Computed values

- clean m-HfO2(001), Cl atom (bonded to 2 Hf of the surface) of reacted SiMe3Cl (split into C3H9Si (on O) and Cl (on Hf)), coverage 0.95 per nm²: r²SCAN ΔSCF on r²SCAN+rVV10 geometries (remark: its lab check passed, but had no case like this; the surface is metastable, as it has a lower form; other products may be lower) core-level Cl 2p3/2 binding energy (from the vacuum level of the adsorbate-free surface, calibrated to one measured line) 204.34 eV
- the gas-phase dissociation CH3Br → CH2Br + H: B2GP-PLYP-D3(BJ)//ωB97X-D3(BJ) (remark: not checked against measurements) bond dissociation energy at 0 K 4.18 eV
- the 180° domain wall on (10-10) in wurtzite Al0.926Sc0.037Y0.037N, the zigzag inversion boundary IDB*, one random arrangement of 216 sites: LDA on r²SCAN+rVV10 geometries (remark: not checked against measurements) wall energy 225 mJ/m², mean barrier for the wall to move one step, held flat 503 mJ/m²
- C [Fd-3m], interstitial Fe, in the lowest form on its migration path: GGA-PBEsol (remark: a rival form or path lies close; the same calculation in r2SCAN missed its lab check) lowest principal value of the elastic dipole (positive if it expands the crystal) (charge 0) 19.3 eV, middle principal value of the elastic dipole (positive if it expands the crystal) (charge 0) 37.7 eV, highest principal value of the elastic dipole (positive if it expands the crystal) (charge 0) 70.3 eV
- β-silicon nitride [P6_3/m], silicon monovacancy complexed with a nitrogen monovacancy (V_Si–V_N), charge +1, spin 1, on the N site with 3 Si at a mean 1.73 Å, about C1 symmetry, nucleus: Si with 4 N at 1.69 to 1.74 Å, 1.69 Å from the atom with the most spin: HSE net spin on the atom (in its Voronoi cell) 0.012 electrons, net s spin on the atom (in its PAW sphere) -0.003 electrons, net p spin on the atom (in its PAW sphere) -0.003 electrons, net d spin on the atom (in its PAW sphere) 0.011 electrons
- ferroelectric LiTaO3 [R3c], As on Ta's site: DD-RSH-CAM (remark: a further charge may be stable) highest stable charge 1 e, lowest stable charge -2 e
- T-phase (P42/nmc) Hf0.5Zr0.5O2 (110) film with 6 layers of metal ions and vacuum on both sides, indexed on a 3.6 × 3.6 × 5.2 Å cell, Hf and Zr in alternate planes, with 1 × (O replaced by NH) on each face per 26 Å² cell: r²SCAN+rVV10 (remark: not checked against measurements; it may have no barrier to the lower form; only metastable) mean cation Bader charge in cation layer 1 (counted from the surface, mean of both faces) 2.56 e, mean cation Bader charge in cation layer 2 (counted from the surface, mean of both faces) 2.67 e, mean cation Bader charge in cation layer 3 (counted from the surface, mean of both faces) 2.67 e
- perovskite SrTiO3 with 1 La for Sr and 1 Al for Ti in 4 formula units, lowest arrangement found, (001) film at -1% biaxial strain, space group P2, pseudocubic axes a ≤ b: PBEsol on r²SCAN+rVV10 geometries (remark: not checked against measurements; for one orientation of the dopants) mean Born effective charge of Ti along a 6.38 e, mean Born effective charge of Ti along b 6.67 e, mean Born effective charge of Ti along c 6.32 e, mean Born effective charge of Al along a 3.92 e, mean Born effective charge of Al along b 3.84 e, mean Born effective charge of Al along c 3.96 e